First-principles data

galena (PbS) (Fm-3m) by r²SCAN+rVV10 and r²SCAN => average longitudinal optical (LO) phonon energy 28 meV
Ba3Sc2O5Te (P4/mmm) by DFT-r2SCAN => average longitudinal optical (LO) phonon energy 46 meV
tetragonal ordered Mg₂Ge₀.₅Si₀.₅ (No. 123) by DFT-r2SCAN => average longitudinal optical (LO) phonon energy 38 meV
hexagonal AlSe (No. 194) by r²SCAN+rVV10 and r²SCAN => average longitudinal optical (LO) phonon energy 42 meV
tetragonal BaAgTeF (No. 129) by r²SCAN+rVV10 and r²SCAN => average longitudinal optical (LO) phonon energy 24 meV
trigonal Mg₂Ga₂Se₄S (No. 164) by r²SCAN+rVV10 and r²SCAN => average longitudinal optical (LO) phonon energy 35 meV
monoclinic PS₃F (No. 7) by r²SCAN+rVV10 and r²SCAN => average longitudinal optical (LO) phonon energy 43 meV
hexagonal Na₃Sr₃GaAs₄ (No. 186) by r²SCAN+rVV10 and r²SCAN => average longitudinal optical (LO) phonon energy 23 meV
anti-Ruddlesden-Popper Ca₄Sb₂O (No. 139) by r²SCAN+rVV10 and r²SCAN => average longitudinal optical (LO) phonon energy 28 meV
rhombohedral RbLuS₂ (No. 166) by r²SCAN+rVV10 and r²SCAN => average longitudinal optical (LO) phonon energy 35 meV
rock-salt YN by DFT-r2SCAN => average longitudinal optical (LO) phonon energy 68 meV
HoCuS2 (Pnma) by DFT-r2SCAN => average longitudinal optical (LO) phonon energy 33 meV
orthorhombic CoPSe (No. 61) by DFT-r2SCAN => average longitudinal optical (LO) phonon energy 49 meV
orthorhombic Mg₂AlTaN₄ (No. 31) by DFT-r2SCAN => average longitudinal optical (LO) phonon energy 94 meV
orthorhombic Tl₂TiO₃ (No. 62) by DFT-r2SCAN => average longitudinal optical (LO) phonon energy 46 meV
monoclinic Cu₂MgIn₂S₅ (No. 8) by DFT-r2SCAN => average longitudinal optical (LO) phonon energy 36 meV
monoclinic Ag₂CdSiSe₃S (No. 8) by r²SCAN+rVV10 and r²SCAN => average longitudinal optical (LO) phonon energy 24 meV
tetragonal Tl₅Se₂Br (No. 140) by r²SCAN+rVV10 and r²SCAN => average longitudinal optical (LO) phonon energy 14 meV
GaAlN2 (P3m1) by DFT-r2SCAN => average longitudinal optical (LO) phonon energy 101 meV
TbBi2O4Cl (P4/mmm) by DFT-r2SCAN => average longitudinal optical (LO) phonon energy 47 meV
rhombohedral ordered BiSbTe₁.₅Se₁.₅ (No. 160) by r²SCAN+rVV10 and r²SCAN => average longitudinal optical (LO) phonon energy 17 meV
rhombohedral La₂MgNiO₆ (No. 148) by r²SCAN+U => average longitudinal optical (LO) phonon energy 53 meV
SrCa2WO6 (R3) by DFT-r2SCAN => average longitudinal optical (LO) phonon energy 72 meV
rhombohedral YInSe₂ (No. 160) by r²SCAN+rVV10 and r²SCAN => average longitudinal optical (LO) phonon energy 19 meV